With HSE06 on r²SCAN geometries, we obtain for 3C-SiC (F-43m) with As on 1.56% of the Si sites (7.6×10²⁰ cm⁻³) (periodic array of neutral dopants, at the undoped r2SCAN lattice, no spin-orbit coupling) (remark: this method missed its lab check) a computed ΔE_g (undoped host, same electron density, jellium background) of -0.034 eV, an optical mass of the pristine host at the same free-electron density with compensating jellium of 0.332 m_e and a Drude plasma frequency of the pristine host with the same electron concentration and a uniform compensating background of 1.77 eV.
Calculations on SiC (polytype 3C, space group F-43m, dopant Te, Si-site dopant occupancy 3.7%, concentration 1.8×10²¹ cm⁻³) (ordered neutral dopants, r2SCAN lattice parameters of the pristine host, site symmetry -43m, spin-orbit coupling neglected) with HSE06 on r²SCAN geometries (remark: this method missed its lab check; another form is close in energy, and other methods may prefer it) yield a computed ΔE_g (undoped host, same electron density, jellium background) of -0.120 eV, an optical mass of the pristine host at the same free-electron density with compensating jellium of 0.402 m_e and a Drude plasma frequency of the pristine host with the same electron concentration and a uniform compensating background of 3.51 eV.
Calculations on 2H-WSe2 (P63/mmc) with As on 1% of the Se sites (3.2×10²⁰ cm⁻³) (bulk layered crystal, periodic array of neutral dopants, at the undoped r2SCAN+rVV10 lattice, no spin-orbit coupling) with r²SCAN on r²SCAN+rVV10 geometries (remark: the same calculation in HSE06 missed its lab check) yield a computed Δ(E_C − E_V) of the pristine host with the same density p of jellium-compensated holes of 0.005 eV.
Calculations on SnO2 (P42/mnm) with W on 3.12% of the Sn sites (8.6×10²⁰ cm⁻³) (periodic array of neutral dopants, at the undoped r2SCAN lattice, no spin-orbit coupling) with r2SCAN (remark: the same calculation in HSE06 missed its lab check) yield a computed ΔE_g (undoped host, same electron density, jellium background) of -0.005 eV, an upward shift of the absorption onset energy (pristine host, same electron density, uniform neutralising background) of 1.276 eV, an optical mass of the pristine host at the same free-electron density with compensating jellium of 0.376 m_e and a Drude plasma frequency of the pristine host with the same electron concentration and a uniform compensating background of 1.78 eV.
With LAK on r²SCAN+rVV10 geometries, we obtain for vanadium-doped 2H-MoSe₂ (P63/mmc) at a doping level of 5.0×10²⁰ atoms/cm³ (3.12% Mo-site substitution) (bulk layered material, ordered neutral dopants, lattice constants fixed at pristine r2SCAN+rVV10 values, SOC neglected) (remark: the same calculation in HSE06 missed its lab check) a computed Δ(E_C − E_V) of the pristine host with the same density p of jellium-compensated holes of 0.002 eV.
Calculations on 2H-WSe₂ (P63/mmc) with 12.5% of the W atoms replaced by Nb (2.0×10²¹ cm⁻³) (bulk layered material, ordered neutral dopants, lattice constants fixed at pristine r2SCAN+rVV10 values, SOC neglected) with LAK on r²SCAN+rVV10 geometries (remark: the same calculation in HSE06 missed its lab check) yield a computed Δ(E_C − E_V) of the pristine host with the same density p of jellium-compensated holes of 0.001 eV.
With TASK on r²SCAN geometries, we obtain for F-43m GaAs containing 3.4×10²⁰ cm⁻³ of Mg_Ga defects (1.56% of Ga sites) (periodic dopants in the neutral charge state, lattice vectors of the r2SCAN-relaxed undoped host, spin-orbit effects omitted) (remark: the same calculation in HSE06 missed its lab check) a computed Δ(E_C − E_V) of the pristine host with the same density p of jellium-compensated holes of 0.004 eV, an absorption-edge upshift ΔE (undoped host + jellium, same hole concentration p) of 0.288 eV, a hole optical mass in the jellium-doped pure host at equal carrier density of 0.385 m_e and an unscreened ħω_p (undoped host, same hole concentration in jellium) of 1.11 eV.
Calculations on GaAs (F-43m) with Se on 1.56% of the As sites (3.4×10²⁰ cm⁻³) (periodic array of neutral dopants, at the undoped r2SCAN lattice, no spin-orbit coupling) with LAK on r²SCAN geometries (remark: the same calculation in HSE06 missed its lab check) yield a computed ΔE_g (undoped host, same electron density, jellium background) of -0.004 eV.